Q: What does DFT (r2SCAN) give for the asymmetric 48.9° grain boundary (1 -4 0)/(-10 -2 7) (Σ51) in CsCl-type OsAl (remark: a lower structure may exist)?
A: The excess volume per area is 0.44 Å, the shortest Al-Al distance is 2.53 Å, the shortest Al-Os distance is 2.38 Å and the shortest Os-Os distance is 2.59 Å.

Q: What does DFT (r2SCAN) give for the asymmetric 27.8° grain boundary (2 -8 7)/(-10 4 1) (Σ13) in CsCl-type NiAl?
A: The excess volume per area is 0.29 Å, the shortest Al-Al distance is 2.50 Å, the shortest Al-Ni distance is 2.29 Å and the shortest Ni-Ni distance is 2.37 Å.

Q: What does DFT (r2SCAN) give for the asymmetric 40.5° grain boundary (5 -14 3)/(-5 -13 6) (Σ23) in fcc Cu?
A: The excess volume per area is 0.26 Å and the shortest Cu-Cu distance is 2.27 Å.

Q: What does DFT (r2SCAN) give for the Sc-rich antiphase boundary on (1 0 1) with displacement vector 1/2[1 -1 0] in L12 Al3Sc?
A: The excess volume per area (against the perfect crystal with as many atoms) is 0.25 Å, the shortest Al-Al distance is 2.83 Å, the shortest Al-Sc distance is 2.82 Å and the shortest Sc-Sc distance is 3.08 Å.